| Crystal | Symmetry | Case | Method | Result | experiment |
|---|---|---|---|---|---|
| WNbGe2 | #187 | - | r2SCAN | ρ 10.65 g cm⁻³; mean nearest-neighbour distance 2.611 angstrom; length of lattice vector a 3.166 angstrom; unit-cell edge length c 7.584 angstrom; mean bond length between the Nb site and its 12 nearest neighbours 2.922 angstrom | - |
| Ca3PtO4 | I4/mmm | - | HSE06 | ρ 5.779 g cm⁻³; mean nearest-neighbour distance 2.169 angstrom; length of lattice vector a 5.872 angstrom; unit-cell edge length c 6.321 angstrom; average distance from the Ca site to the atoms in its nearest-neighbour shell 2.520 angstrom | - |
| γ-magnesium orthogermanate | - | +2% isotropic strain within the (001) plane | r2SCAN | ρ 4.283 g cm⁻³; mean nearest-neighbour distance 1.865 angstrom; shortest Ge nearest-neighbour distance 1.792 angstrom; maximum first-shell Ge–neighbour separation r_max 1.792 angstrom; lattice strain perpendicular to the (001) planes -1.584 % | unstrained Mg2GeO4 (spinel, Fd-3m): density = 4.38 g/cm³ |
| HfTeHBr | #160 | - | r²SCAN+D3(BJ) | ρ 7.732 g cm⁻³; mean nearest-neighbour distance 2.468 angstrom; length of lattice vector a 3.648 angstrom; unit-cell edge length c 21.64 angstrom; mean bond length between the Hf site and its 3 nearest neighbours 2.106 angstrom | - |
| GaB2P3 | P3m1 | - | r2SCAN | ρ 3.556 g cm⁻³; mean nearest-neighbour distance 2.024 angstrom; length of lattice vector a 3.413 angstrom; unit-cell edge length c 8.529 angstrom; mean bond length between the Ga site and its 4 nearest neighbours 2.248 angstrom | - |
| W2TiC2Si | #8 | - | PBEsol | ρ 10.82 g cm⁻³; mean nearest-neighbour distance 2.183 angstrom; length of lattice vector a 7.537 angstrom; lattice constant b 2.864 angstrom; unit-cell edge length c 6.653 angstrom; conventional unit cell angle β 90.21 ° | - |
| MgHg2BeTe4 | P-4m2 | - | HSE06 | ρ 6.262 g cm⁻³; mean nearest-neighbour distance 2.695 angstrom; length of lattice vector a 4.419 angstrom; unit-cell edge length c 12.83 angstrom; mean bond length between the Be site and its 4 nearest neighbours 2.537 angstrom | - |
| Zn5S4Se | #8 | - | r2SCAN | ρ 4.399 g cm⁻³; mean nearest-neighbour distance 2.343 angstrom; length of lattice vector a 12.77 angstrom; lattice constant b 3.850 angstrom; unit-cell edge length c 9.430 angstrom; conventional unit cell angle β 119.5 ° | - |
| NaN3 (sodium azide) | #140 | - | r2SCAN | ρ 2.170 g cm⁻³; mean nearest-neighbour distance 1.546 angstrom; length of lattice vector a 5.680 angstrom; unit-cell edge length c 6.167 angstrom; mean bond length between the Na site and its 8 nearest neighbours 2.666 angstrom | NaN3 (R-3m): density = 1.85 g/cm³ (298 K) |
| YbHgSn | #186 | +2% isotropic strain within the (0001) plane | r2SCAN | ρ 10.33 g cm⁻³; mean nearest-neighbour distance 3.008 angstrom; shortest Sn nearest-neighbour distance 2.934 angstrom; maximum first-shell Sn–neighbour separation r_max 3.540 angstrom | - |
| Ca6Ge2O | #225 | - | HSE06 | ρ 3.013 g cm⁻³; mean nearest-neighbour distance 2.592 angstrom; length of lattice vector a 9.603 angstrom; mean bond length between the Ge site and its 12 nearest neighbours 3.395 angstrom | - |
| Y3Sc2AlN6 | #12 | - | HSE06 | ρ 5.167 g cm⁻³; mean nearest-neighbour distance 2.227 angstrom; length of lattice vector a 10.24 angstrom; lattice constant b 4.712 angstrom; unit-cell edge length c 6.547 angstrom; conventional unit cell angle β 108.0 ° | - |
| AgSb | I41/amd | - | PBEsol | ρ 8.820 g cm⁻³; mean nearest-neighbour distance 3.001 angstrom; length of lattice vector a 4.243 angstrom; unit-cell edge length c 9.604 angstrom; mean bond length between the Sb site and its 12 nearest neighbours 3.136 angstrom | - |
| LaTeF | #129 | - | r2SCAN | ρ 6.684 g cm⁻³; mean nearest-neighbour distance 2.843 angstrom; length of lattice vector a 4.324 angstrom; unit-cell edge length c 7.587 angstrom; minimum distance from La to any other atom 2.626 angstrom | - |
| Ca4Mg4Sn3Ge | I4mm | - | r2SCAN | ρ 3.578 g cm⁻³; mean nearest-neighbour distance 2.982 angstrom; length of lattice vector a 6.466 angstrom; unit-cell edge length c 15.24 angstrom; mean interatomic distance between tin and its 9 nearest neighbouring atoms 3.145 angstrom; mean interatomic distance between germanium and its 9 nearest neighbouring atoms 3.093 angstrom | - |
| Ta4Nb4Ni3Pd | I4mm | - | PBEsol | ρ 12.27 g cm⁻³; mean nearest-neighbour distance 2.666 angstrom; length of lattice vector a 4.547 angstrom; unit-cell edge length c 18.05 angstrom; mean interatomic distance between palladium and its 14 nearest neighbouring atoms 2.847 angstrom; mean interatomic distance between nickel and its 14 nearest neighbouring atoms 2.834 angstrom | - |